thermal ALD of Mo on Mo(110) from MoCp2Cl2, then O2, then CH3OH, doses: 10 Pa for 2 s then 100 Pa for 10 s then 100 Pa for 10 s, with 5 s purges
functional: a mean-field microkinetic model on RPBE//rev-vdW-DF2 (worse than guessing on published processes)
remark: this model missed its lab check; the precursor already loosens a ligand as it lands; the model has no sink for the precursor's carbon, so any that stays limits growth; saturation is unsure, as dense layers rebuild the surface; no growth of Mo, with solid C favoured; that may be false, as this functional puts deposition too far uphill
net areal density of Mo atoms added per cycle at 100 °C: 0.00 atoms/nm²

three-step thermal ALD of Mo$_5$Si$_3$ with MoOCl$_4$, SiCl$_4$ and H$_2$ pulses, in that order, on Si-terminated Mo$_5$Si$_3$(110), doses: 10 Pa for 2 s then 100 Pa for 10 s then 100 Pa for 10 s, with 5 s purges
functional: a mean-field microkinetic model on RPBE//rev-vdW-DF2 (worse than guessing on published processes)
remark: this model missed its lab check; saturation is unsure, as dense layers rebuild the surface; etching; that may be false, as this functional puts deposition too far uphill; etching may be this functional's error
net areal density of Mo atoms added per cycle at 300 °C: -1.1 atoms/nm²
net areal density of Si atoms added per cycle at 300 °C: -0.67 atoms/nm²

thermally activated ALD of MoSi$_2$ on the silicon-terminated (10$\bar{1}$1) plane of its hexagonal form, dosing Mo(PF$_3$)$_6$ and then SiH$_4$, doses: 10 Pa for 2 s then 100 Pa for 10 s, with 5 s purges
functional: a mean-field microkinetic model on r2SCAN+rVV10//rev-vdW-DF2 (worse than guessing on published processes)
remark: this model missed its lab check; no growth of MoSi2; that may be false, as this functional puts deposition too far uphill
net areal density of Mo atoms added per cycle at 400 °C: 0.00 atoms/nm²
net areal density of Si atoms added per cycle at 400 °C: 0.00 atoms/nm²